First-principles data

Q: What does scalar-relativistic r2SCAN give for an isolated Se⁰–Te⁰ atom pair (lowest state found, E(AB) − E(A) − E(B)) (remark: not checked against measurements)?
A: The interaction potential at an internuclear distance of 0.7 Å is 873.1 eV, the interaction potential at an internuclear distance of 0.8 Å is 531.3 eV, the interaction potential at an internuclear distance of 0.9 Å is 326.4 eV, the interaction potential at an internuclear distance of 1 Å is 206.4 eV, the interaction potential at an internuclear distance of 1.1 Å is 134.4 eV and the interaction potential at an internuclear distance of 1.2 Å is 89.06 eV.

Task: estimate the r2SCAN + defect scattering theory result for the nickel vacancy (V_Ni) in NiSi (Pnma, #62) (remark: not checked against measurements).
Answer: orientationally averaged specific residual resistivity (dilute limit) 11.2 μΩ cm per at.%, a-axis residual resistivity per atomic percent in the dilute limit 10.9 μΩ cm per at.%, b-axis residual resistivity per atomic percent in the dilute limit 8.02 μΩ cm per at.% and Δρ_0,c per at.% in the dilute limit 14.8 μΩ cm per at.%

Task: estimate the DD-PBE0 on HSE06 geometries result for interstitial H next to interstitial O in α-Al2O3 (R-3c) (charge 0, spin 1/2, about C1 symmetry, nucleus: O with 4 Al at 1.84 to 2.00 Å, 2.18 Å from the atom with the most spin) (remark: this charge is never the stable one).
Answer: ¹⁷O A_iso -28.2 MHz, anisotropic part b of the ¹⁷O hyperfine interaction (A∥ = a_iso + 2b) -7.94 MHz, ¹⁷O quadrupolar coupling constant C_Q 2.01 MHz and spin density integrated over the atom's Voronoi cell 0.042 electrons

Task: estimate the transition-state theory on rev-vdW-DF2//r2SCAN+rVV10 result for the reaction Ge2H5* → GeH* + GeH4(g) (elimination from an adsorbed fragment; the group's GeH3 leaves with one of its own H atoms) at two bonded surface atoms (Si-Ge2H5 and Si-H) on H-covered Si(110) surface, apart from the reacting sites (cell cross-section 1.25 nm² parallel to the surface) (remark: not checked against measurements; the products lie above the transition state).
Answer: log10 of the rate constant in s⁻¹ at 400 °C 2.9, log10 of the rate constant in s⁻¹ at 600 °C 5.3, log10 of the rate constant in s⁻¹ at 800 °C 6.8 and log10 of the rate constant in s⁻¹ at 1000 °C 7.8

Task: estimate the a collision-limit estimate on ωB97M-V//PBE0-D3(BJ) result for the gas-phase reaction Sb(NMe2)2 → Sb(NMe2) + NMe2 (remark: not checked against measurements; a ground state's spin is unsure).
Answer: log10 of an upper bound on the high-pressure rate constant in s⁻¹ at 200 °C -2.9, log10 of an upper bound on the high-pressure rate constant in s⁻¹ at 300 °C 1.0 and log10 of an upper bound on the high-pressure rate constant in s⁻¹ at 400 °C 3.8

Q: What does rev-vdW-DF2 give for the surface step AlCl* + H* → Al* + HCl* on the Al/Rh-terminated RhAl(110) surface (remark: this method puts whole depositions too far uphill)?
A: The reaction energy with each species adsorbed separately is 2.29 eV.

Q: What does PBEsol on r2SCAN+rVV10 geometries give for a freestanding (001)-oriented ZrO2 thin film 6 cation layers thick, cut from the ferroelectric orthorhombic Pca2_1 phase (polar axis [001], 1×2 slab with 2 OH⁻ added to the positively poled face and 2 H⁺ to the negatively poled face, 2 Zr replaced by Al and 1 O removed per 53 Å² cell, Al in the outermost cation layer of the negatively poled face) (remark: not checked against measurements; includes a lasting rearrangement of the host)?
A: The dissolution energy of α-Al₂O₃ in the host, with monoclinic ZrO2 expelled is 0.064 eV per Al.

Task: estimate the ωB97M-V//r2SCAN+rVV10 result for the reaction OH* + PhSH → SPh* + H2O (PhSH = benzenethiol) on amorphous HfO2 with 6.7 OH per nm² (1.19 nm² cell) (remark: r2SCAN+rVV10 missed its lab check on barriers; an approximate top, which may be no true saddle; one patch of a glass that a learned potential made).
Answer: reaction barrier from the adsorbed state 0.21 eV and transition-state energy relative to the separated reactants -0.89 eV

Task: estimate the HSE06 (relaxed in HSE06) result for one F atom replacing one O atom in a-InGaZnO4 (for E_F at the conduction band minimum and ½F2 and ½O2 reservoirs, at the oxygen site formerly bound to gallium at 1.89 and 1.89 Å and indium at 2.20 Å) (remark: a learned potential made the glass; not checked against measurements; one site in one model).
Answer: energy required to form the defect in charge state +1 -0.79 eV and energy required to form the defect in charge state -1 0.51 eV

Task: estimate the DFT-PBEsol result for P42/nmc tetragonal HfO2, La on 18.8% of cation sites, compensating O vacancies on 4.69% of O sites (zero external stress, random alloy modelled by one Hf26La6O61 SQS) (remark: not checked against measurements; the tetragonal cell is distorted, and is tetragonal only on average).
Answer: minimum pseudocubic lattice parameter 5.157 angstrom, pseudocubic lattice parameter b_pc, with a_pc ≤ b_pc ≤ c_pc 5.173 angstrom and maximum pseudocubic lattice parameter 5.217 angstrom

Q: What does CCSD(T)//ωB97X-D3(BJ) give for gaseous SiOI2 (name: diiodooxosilicon)?
A: The first vertical ionization energy is 10.26 eV and the AIE is 9.96 eV.

Q: What does DFT (r2SCAN) give for an O atom (bonded to 3 Ga and 1 Zn; 3.47 Å from the defect) at an O vacancy (charge +2; the missing O was bonded to 1 In and 2 Ga; nearest metals In at 2.1 Å, Ga at 2.3 Å, Ga at 2.5 Å, Ga at 2.6 Å and Ga at 3.5 Å) in amorphous 2:3:1 indium-gallium-zinc oxide (remark: such values missed their lab check; a learned potential made the glass; the sign means little, as η is near 1)?
A: The C_Q(¹⁷O) is 2.22 MHz and the EFG tensor asymmetry is 0.99.

Q: What does rev-vdW-DF2 give for cleavage of hydrogen from surface-bound SiH3F, with SiH2F and H both staying adsorbed, on TaSi2(10-12) terminated by silicon (remark: this method missed its lab check)?
A: The activation barrier relative to the adsorbed reactant is 0.07 eV and the apparent activation barrier, referenced to the gas-phase reactant is -0.91 eV.

Q: What does DFT (r2SCAN) give for SiO2 (P3_121, #152) (low-quartz structure, compression ∥ [0001], zero lateral and shear stresses) (remark: past the first instability in r2SCAN)?
A: The strain energy at 24% compressive strain is 237.1 meV per atom.

Task: estimate the PW6B95-D3(BJ)//ωB97X-D3(BJ) result for the product complex of the gas-phase abstraction RuF5 + SiCl3 → RuF4 + SiCl3F (quintet) (remark: not checked against measurements).
Answer: ΔH(298 K) relative to separated reactants -416.8 kJ/mol

Q: What does ωB97M-V//ωB97X-D3(BJ) give for the MoOBr + O⁺ + 2e⁻ channel in the electron ionization of gas-phase MoO2Br (remark: not checked against measurements)?
A: The 0 K thermochemical threshold energy is 19.83 eV.

Task: estimate the RPBE ΔSCF on r2SCAN+rVV10 geometries result for a Si atom (in C2H6NSi; bonded to N, and to 3 Ir of the surface) of reacted SiH3(NMe2) (split into C2H6NSi (on Ir) and 3 × H (on Ir)) on clean Ir(111) (surface concentration Γ = 0.98 nm⁻²) (remark: its lab check passed, but had no case like this; other products may be lower).
Answer: binding energy of the Si 2p3/2 photoemission line (zero at the Fermi level, calibrated using one measured line) 100.05 eV

Task: estimate the HISS result for an O vacancy near the interface of amorphous Al2O3 on amorphous InGaZnO4 (2.4 Å into the amorphous InGaZnO4 from interface 1, at a site bonded to 2 Ga + 1 Zn) (remark: one site in one model; a nearby site is lower; a lower state of another sort isn't counted; not converged with the cell's size; a lower structure may be missing; the same calculation in HSE06 missed its lab check).
Answer: effective correlation energy U_eff at charge state +1 -0.65 eV

Q: What does r2SCAN + Boltzmann transport with electron-phonon scattering give for C40 NbSi2 (P6_222, #180) (remark: this method missed its lab check)?
A: The phonon-limited electrical resistivity along a at 295 K is 39.9 uOhm cm, the electron-phonon resistivity at 295 K along [001] is 21.2 uOhm cm, the electron-phonon resistivity ρ_e-ph at 295 K (inverse of the orientationally averaged conductivity) is 30.8 uOhm cm and the electron mean free path at 295 K, ρλ/ρ_ph is 6.53 nm.

Q: What does HSE06 on r2SCAN geometries give for an O atom (bonded to 1 In and 2 Ga; 3.67 Å from the defect) at interstitial H (charge -1; as a hydroxyl; nearest metals Zn at 2.2 Å, Ga at 2.5 Å, Ga at 2.7 Å, In at 2.8 Å and Ga at 3.0 Å) in amorphous 1:3:2 indium-gallium-zinc oxide (remark: such values missed their lab check; a learned potential made the glass; it may ionize in a larger cell; metals trap two of the electrons, and in HSE06 such forms are almost never as stable as charge +1; includes a lasting rearrangement of the glass)?
A: The C_Q(¹⁷O) is 5.84 MHz.

Q: What does r2SCAN+rVV10 give for an isolated slab with 12 metal-atom layers built from bulk P42/nmc ZrO2 in the (100) orientation (bare slab, Miller indices for a 3.6 × 3.6 × 5.2 Å cell) (remark: not checked against measurements)?
A: The ⟨q_Bader⟩ of cations in cation layer 1 (surface layer = 1, average of both faces) is 2.62 e, the ⟨q_Bader⟩ of cations in cation layer 2 (surface layer = 1, average of both faces) is 2.65 e, the ⟨q_Bader⟩ of cations in cation layer 3 (surface layer = 1, average of both faces) is 2.66 e, the ⟨q_Bader⟩ of cations in cation layer 4 (surface layer = 1, average of both faces) is 2.69 e, the ⟨q_Bader⟩ of cations in cation layer 5 (surface layer = 1, average of both faces) is 2.68 e and the ⟨q_Bader⟩ of cations in cation layer 6 (surface layer = 1, average of both faces) is 2.69 e.

Task: estimate the LAK on r2SCAN geometries result for an In atom (bonded to 5 O and 1 H; to 5 O without the defect; 2.07 Å from the defect) at an O vacancy holding one H (charge -1; as H on metal; the missing O was bonded to 3 In and 1 Zn; nearest metals Zn at 1.6 Å, In at 2.1 Å, In at 2.2 Å, In at 3.6 Å and In at 3.7 Å) in amorphous 4:1:1 indium-gallium-zinc oxide (remark: such values missed their lab check, which had only other elements; a learned potential made the glass; it may ionize in a larger cell; metals trap two of the electrons, and in HSE06 such forms are almost never as stable as charge +1; includes a lasting rearrangement of the glass).
Answer: C_Q (e²qQ/h) of ¹¹⁵In 228 MHz

Q: What does scalar-relativistic r2SCAN give for an isolated pair of neutral Sr and Zr atoms (lowest electronic state found, positive if the Zr end is positive)?
A: The dipole moment μ at an interatomic distance of 1.3 Å is -0.04 D, the dipole moment μ at an interatomic distance of 1.4 Å is -0.22 D, the dipole moment μ at an interatomic distance of 1.5 Å is -0.49 D, the dipole moment μ at an interatomic distance of 1.6 Å is -0.82 D, the dipole moment μ at an interatomic distance of 1.8 Å is -1.52 D and the dipole moment μ at an interatomic distance of 2 Å is -1.74 D.

Q: What does DFT (r2SCAN) give for an O atom (bonded to 2 Ga and 1 Zn at 1.82 to 2.04 Å) (the higher in coupling of 2 such) in amorphous 1:3:6 indium-gallium-zinc oxide (defect-free, melt-quenched sample 1) (remark: such values missed their lab check; a learned potential made the glass)?
A: The C_Q(¹⁷O) is 5.52 MHz and the EFG tensor asymmetry is 0.33.

Q: What does r2SCAN+rVV10 give for the removal of one surface atom as H2O(g) on hydroxylated β-Ga2O3(010) (5.8 terminal and 5.8 bridging OH/nm²) after adsorption of 0.7 HF/nm² (simulation cell with a 1.37 nm² cross-section parallel to the surface) (remark: not checked against measurements; an upper bound)?
A: The energy of removal at the most favourable site found, using surface ligands where any are needed is 1.08 eV.

Q: What does PBEsol on HSE06 geometries give for the zirconium vacancy (V_Zr) in HfZrO4 (Pc, #7) (polar orthorhombic phase, Hf and Zr in alternate (001) planes, charge -1, spin 1/2, about C1 symmetry, nucleus: Hf with 7 O at 2.05 to 2.32 Å, 4.18 Å from the atom with the most spin) (remark: the state is in doubt; the isotropic part lacks core polarization)?
A: The Hf-177 isotropic HFCC is 2.00 MHz and the ¹⁷⁷Hf dipolar HFC A_dip (A∥ = A_iso + 2A_dip) is 0.40 MHz.

Task: estimate the RPBE//rev-vdW-DF2 result for the surface reaction SiI3CH3_ads → CH3_ads + SiI3_ads over Cu(111) (remark: the path may rise further; only an estimate, as no saddle converged; further bonds break past the saddle; the reactant is unbound in this method, so this means little; the top lies below the separated reactants or products).
Answer: activation barrier relative to the adsorbed reactant -0.02 eV

Q: What does transition-state theory on optB88-vdW//r2SCAN+rVV10 give for HfCl4 adsorbed on a full inhibitor layer of butylamine (bound by BuNH2 → C4H10N* + ½ H2; 2.5 per nm²) on clean Ru(0001) (cell footprint 1.57 nm²) (remark: not checked against measurements; with estimated vibrations)?
A: The activation energy for molecular desorption from the Arrhenius equation at 250 °C is 0.98 eV, the lg(k_des/s⁻¹), molecular desorption, T = 150 °C is 5.9, the lg(k_des/s⁻¹), molecular desorption, T = 250 °C is 8.2 and the lg(k_des/s⁻¹), molecular desorption, T = 350 °C is 9.7.

Q: What does harmonic transition-state theory on r2SCAN+rVV10//rev-vdW-DF2 give for the dissociation of adsorbed AlH(CH3)Br into adsorbed AlHBr and CH3 on the Al-terminated Al3Ti(110) surface (remark: the same calculation in rev-vdW-DF2 missed its lab check on barriers; the saddle is mainly another motion than the bond's breaking)?
A: The log10 of the rate constant of the forward reaction in s⁻¹ at 200 °C is 7.1, the log10 of the rate constant of the forward reaction in s⁻¹ at 300 °C is 8.0, the log10 of the rate constant of the forward reaction in s⁻¹ at 400 °C is 8.6, the log10(k_rev/s⁻¹) at 300 °C, per site at unit coverages is 11.8 and the log10 of the reactive sticking coefficient at 300 °C is 0.0.

Task: estimate the ωB97M-V//ωB97X-D3(BJ) result for the gas-phase dissociation Rh(acac)(C2H4) → Rh(acac) + C2H4 (acac: acetylacetonato) (remark: not checked against measurements; a ground state's spin is unsure; spin-contaminated).
Answer: BDE at 0 K 1.74 eV

Task: estimate the rev-vdW-DF2 with HSE06 band edges result for the fluorine interstitial (F_i) in cubic Y2O3 (μ_i = μ_i(pure element) for every species) (remark: a lower state may be missing; not checked against measurements).
Answer: formation energy ΔE_f with the Fermi level at the center of the bandgap -3.61 eV and lowest-formation-energy charge state at midgap -1 e

Q: What does DFT (r2SCAN) give for an added Ni atom in a-CaMgSi2O6 (q = -1, E_F = E_g/2 above the VBM, average of the lowest-energy sites of all cells) (remark: not checked against measurements; a learned potential made the glass)?
A: The formation energy in the Ni-rich limit (bulk Ni reference) is 3.68 eV and the E_sol vs. isolated Ni atom is -0.91 eV.